Within DFT-r2SCAN, the (201) surface of CuSbS in Pnma is found to have a specific surface energy of 0.3 J m⁻².

Within DFT-r2SCAN, the (110) surface of Ca5Al6O14 in Cmc21 is found to have a specific surface energy of 1.3 J m⁻².

Within DFT-r2SCAN, orthorhombic TiRhSi (012) in Pnma, #62 is found to have a specific surface energy of 2.3 J m⁻².

Within r²SCAN+rVV10, monoclinic Ba2SnTe3 (101) in C2/c, #15 is found to have a specific surface energy of 0.3 J m⁻².

The (021) surface of Ti2TaPt5 in Ibam was studied in DFT-r2SCAN, where its specific surface energy equals 2.0 J m⁻².

Within DFT-r2SCAN, the (121) surface of Ba2YTaO6 in I4/m is found to have a specific surface energy of 1.4 J m⁻².

Within DFT-r2SCAN, the (11-20) facet of bromellite (BeO) is found to have a specific surface energy of 1.6 J m⁻².

Within DFT-PBEsol, tetragonal BiSc2O2 (102) in I4/mmm, #139 is found to have a specific surface energy of 0.8 J m⁻².

Within DFT-r2SCAN, monoclinic CuPdS2 (201) in C2/m, #12 is found to have a specific surface energy of 0.3 J m⁻².

monoclinic NaInGe2O6 (22-1) in C2/c, #15 was studied in DFT-r2SCAN, where its specific surface energy equals 1.1 J m⁻².

The (111) surface of α-AgSbS2 in C2/c was studied in r²SCAN+rVV10, where its specific surface energy equals 0.4 J m⁻².

triclinic Bi8CuIn3Nb4O28 (011) in P1, #1 was studied in DFT-r2SCAN (remark: may be polar), where its specific surface energy equals 0.7 J m⁻².

The (110) facet of orthorhombic MgGaO(BO3) in Pnma, #62 was studied in DFT-r2SCAN, where its specific surface energy equals 1.1 J m⁻².

Within DFT-r2SCAN, the (112) surface of Ca3Ag3Ga8 in Immm is found to have a specific surface energy of 1.0 J m⁻².

monoclinic PdTe5 (110) in P2/m, #10 was studied in DFT-r2SCAN, where its specific surface energy equals 0.2 J m⁻².

Within DFT-r2SCAN, the (013) surface of La3Ni4Si4 in Immm (no spin) is found to have a specific surface energy of 1.3 J m⁻².

Within DFT-r2SCAN, hexagonal LaPd2In (10-12) in P63/mmc, #194 is found to have a specific surface energy of 1.0 J m⁻².

Within r²SCAN+rVV10, the (021) surface of Ni3B in Pnma (no spin) is found to have a specific surface energy of 2.9 J m⁻².

orthorhombic Na2MgBr2Cl2 (110) in Cmmm, #65 was studied in r²SCAN+rVV10, where its specific surface energy equals 0.3 J m⁻².

The (10-13) surface of HfZr in P-6m2 was studied in DFT (LDA), where its specific surface energy equals 2.1 J m⁻².

orthorhombic Hf3O3N2 (010) in Cmcm, #63 was studied in DFT-r2SCAN, where its specific surface energy equals 1.3 J m⁻².

Within DFT-r2SCAN, tetragonal LaMg4Cu2 (100) in P42/mnm, #136 is found to have a specific surface energy of 1.0 J m⁻².

The (001) surface of Hf3Co2Au3 in P4/mmm was studied in DFT-r2SCAN, where its specific surface energy equals 1.1 J m⁻².

monoclinic Cu8Mg4Ge4Te15Cl (20-1) in Cm, #8 was studied in DFT-r2SCAN, where its specific surface energy equals 0.3 J m⁻².